Computed values

Task: estimate the r2SCAN+rVV10 result for FeGa2Te5 (Pmma).
Answer: density ρ 5.90 g/cm3, energy above the convex hull of competing phases 68 meV atom⁻¹, E_coh 3.15 eV per atom and electronic density of states at the Fermi level N(EF) 0.17 per eV per atom

Task: estimate the r2SCAN+rVV10 result for tungsten selenide (WSe3) (P1, no. 1).
Answer: enthalpy of formation -0.44 eV per atom

Task: estimate the r2SCAN meta-GGA result for magnesium iron vanadium oxide (MgFe10V6O24) (C2/m, no. 12).
Answer: total magnetic moment per atom 0.00 μB per atom

Q: What does r2SCAN+DMFT at 600 K with a fixed double counting give for Ta12CrAl5C6 (P-62m) (double counting: fixed, bands: r2scan, kelvin: 600)?
A: The magnetic-ion share of the DMFT DOS at the gap edge where that share is smaller (0 if gapless or if a wide band sets the gap) is 0.00 %.

Q: What does r2SCAN meta-GGA give for niobium cobalt phosphide (NbCoP) (Pnma, no. 62)?
A: The calculated VBM–CBM gap is 0.00 eV.

Q: What does r2SCAN meta-GGA give for the (310) face of strontium molybdenum oxide (SrMo8O12) (P4/mnc, no. 128) (remark: perhaps lowered by a distortion)?
A: The specific surface energy is 1.78 J m-2.

Task: estimate the r2SCAN meta-GGA result for the (310) face of chromium technetium manganese hydride (Cr4TcMn5H10) (P4/m, no. 83).
Answer: WF 4.05 eV

Q: What does r2SCAN+rVV10 give for AuGaTiS4 (Imma)?
A: The volume is 19.7 Å3/atom.

Q: What does DFT (PBEsol) give for Fe2Sr3B4C4AsP (Aea2, no. 41)?
A: The enthalpy of formation is -0.45 eV per atom.

Task: estimate the r2SCAN meta-GGA result for iron tin germanide (Fe6SnGe) (P4/mmm, no. 123).
Answer: volume 13.1 Å3/atom

Task: estimate the r2SCAN meta-GGA result for calcium platinum hydride (CaPtH6) (F-43m, no. 216).
Answer: energy above the convex hull of competing phases -30 meV atom⁻¹

Task: estimate the r2SCAN meta-GGA result for strontium iron nitride (Sr3FeN3) (P21/c, no. 14) (remark: the magnetic order is undecided).
Answer: total magnetic moment per atom 0.29 μB per atom

Q: What does r2SCAN+U give for FeNiHTeO6 (P21, no. 4)?
A: The maximum local magnetic moment is 4.01 μ_B, the volume magnetization μ0M is 0.00 T and the ferromagnetic stabilization energy relative to the lowest competing magnetic order is -42.1 meV per magnetic atom.

Task: estimate the r2SCAN meta-GGA result for iron aluminum silicide (Fe2AlSi) (P21, no. 4).
Answer: density ρ 5.84 g/cm3, energy above the convex hull of competing phases 43 meV atom⁻¹, E_coh 4.63 eV per atom and electronic density of states at the Fermi level N(EF) 0.35 per eV per atom

Q: What does r2SCAN meta-GGA give for CaLaNi (Cmcm)?
A: The enthalpy of formation is -0.17 eV per atom.

Task: estimate the r2SCAN meta-GGA result for LiSiBO4 (Pc, no. 7).
Answer: maximum thickness-shear mode (TSM) coupling k² 2.2 %, maximum effective transverse piezoelectric coefficient e31,f 0.36 C/m² and maximum piezoelectric energy-harvesting FOM (e31,f)²/(ε_0ε_r) 2.4 GPa

Q: What does r2SCAN meta-GGA give for scandium manganese silicide (ScMn4Si2) (P42/mnm, no. 136)?
A: The maximum local magnetic moment is 3.02 μ_B, the volume magnetization μ0M is 0.00 T, the modulus of the electron spin polarization P(EF) is 0.00 % and the ferromagnetic stabilization energy relative to the lowest competing magnetic order is -194 meV per magnetic atom.

Task: estimate the r2SCAN+rVV10 result for Zn2CuCoMgAs3 (P-3m1, no. 164).
Answer: calculated VBM–CBM gap 0.00 eV

Q: What does r2SCAN meta-GGA give for the (100) face of tin germanide (Sn2Ge) (C2/m, no. 12)?
A: The specific surface energy is 0.82 J m-2.

Q: What does r2SCAN meta-GGA give for lithium iron cobalt arsenide (Li5Fe4Co2As6) (P2, no. 3)?
A: The volume is 16.2 Å3/atom.

Q: What does r2SCAN+DMFT at 600 K with a fixed double counting give for Ru3Ge7 (Im-3m)?
A: The magnetic-ion share of the DMFT DOS at the gap edge where that share is smaller (0 if gapless or if a wide band sets the gap) is 0.00 %.

Task: estimate the r2SCAN meta-GGA result for rhenium osmium nitride (Re3OsN) (P-6m2, no. 187).
Answer: density ρ 20.14 g/cm3, energy above the convex hull of competing phases 27 meV atom⁻¹, E_coh 7.18 eV per atom and electronic density of states at the Fermi level N(EF) 0.43 per eV per atom

Q: What does r2SCAN meta-GGA give for MnFe4IrGa2 (Pmm2)?
A: The density ρ is 9.78 g/cm3, the energy above the convex hull of competing phases is 88 meV atom⁻¹, the E_coh is 4.49 eV per atom and the electronic density of states at the Fermi level N(EF) is 0.66 per eV per atom.

Q: What does r2SCAN meta-GGA give for barium platinum silicide (BaPt2Si2) (I4/mmm, no. 139)?
A: The density ρ is 9.25 g/cm3, the energy above the convex hull of competing phases is 169 meV atom⁻¹, the E_coh is 5.41 eV per atom and the electronic density of states at the Fermi level N(EF) is 0.49 per eV per atom.